First-principles data

DFT-r2SCAN gives Si diffusion in fcc Cu along the Σ3 (111) symmetric tilt grain boundary with tilt axis [11̄0] (remark: this method missed its lab check) an Em of the substitutional Si–Cu vacancy pair along [11̄0] of 0.75 eV and an Em of the substitutional Si–Cu vacancy pair along [112̄] of 0.75 eV.